First-principles data

TaPtSe3Te (Cm, No. 8), point defect Nb_Ta, with 16.7% niobium
functional: r2SCAN+D3(BJ)
density of states within about 0.4 eV of the Fermi energy: 0.470 states/eV per atom

Ti2PtSiGe (Pmc21, No. 26)
functional: HSE
density of states within about 0.4 eV of the Fermi energy: 0.416 states/eV per atom
polycrystalline shear modulus in the Voigt-Reuss-Hill approximation: 93.41 GPa
Young's modulus (Voigt–Reuss–Hill average): 238.3 GPa
maximum zone-centre phonon frequency ω_max of the modelled cell: 432.8 cm^-1
ΔH_mix relative to Ti2PtSi2 (P4/mbm) and Ti2PtGe2 (P4/mbm): -0.528 meV/atom
VRH Poisson's ratio: 0.275